First-principles data

* orthorhombic Ba2PtSb3 (Fmmm): r2SCAN+rVV10 mean Bader basin volume (Ba) 28.5 Å³, mean Bader basin volume (Pt) 31.8 Å³, mean Bader basin volume (Sb) 35.7 Å³
* Hf3NiPd3As4 (Pm): r2SCAN meta-GGA mean Bader basin volume (Hf) 13.7 Å³, mean Bader basin volume (Ni) 13.0 Å³, mean Bader basin volume (Pd) 18.2 Å³, mean Bader basin volume (As) 20.9 Å³
* cubic Ta2MnRu (Fm-3m): r2SCAN meta-GGA mean Bader basin volume (Ta) 13.9 Å³, mean Bader basin volume (Mn) 13.4 Å³, mean Bader basin volume (Ru) 18.6 Å³
* monoclinic CuAg8Ga2 (C2/m): r2SCAN meta-GGA mean Bader basin volume (Cu) 13.5 Å³, mean Bader basin volume (Ag) 17.2 Å³, mean Bader basin volume (Ga) 15.3 Å³